{"formula": "As substituting for Si at the (101) twin boundary in C54 TiSi2", "case": "one solute atom per 0.80 nm², with a the shortest axis and c the longest", "xc": "GGA-PBEsol", "remark": "not checked against measurements", "energy change on moving the solute from a substitutional site in bulk TiSi2 to the most stable segregation site [eV]": 0.17}